crystal  functional  remark  standard deviation over samples of the barrier to long-range migration out of the deepest site, charge state +2 [eV]
oxygen vacancy (V_O) in amorphous indium gallium zinc oxide with In:Ga:Zn = 4:2:3  HISS  a learned potential made the glass; not checked against measurements  0.23
oxygen vacancy (V_O) in amorphous indium gallium zinc oxide with In:Ga:Zn = 4:1:1  DFT-HSE06  a learned potential made the glass; not checked against measurements  0.19